Simulation summary

| Crystal | Space group | Functional | Theoretical energy band gap [eV] |
|---|---|---|---|
| tetragonal NaCd₂GaTe₄ | #121 | r2SCAN+rVV10 | 1.40 |
| monoclinic ordered CsTe₀.₅S₁.₅ | #14 | hybrid DFT (HSE06) | 3.37 |
| monoclinic ScTaS₄ | #10 | r2SCAN+rVV10 | 0.31 |
| Li6BrCl5 | C2/m | hybrid DFT (HSE06) | 7.19 |
| orthorhombic Y₄CS₃ | #65 | hybrid DFT (HSE06) | 0.00 |
| orthorhombic Cs₅As₂Cl₂ | #64 | hybrid DFT (HSE06) | 0.78 |
| trigonal Rb₂Sn₂BiP | #156 | hybrid DFT (HSE06) | 0.06 |
| hexagonal LaGdH₂Cl₄ | #187 | hybrid DFT (HSE06) | 5.30 |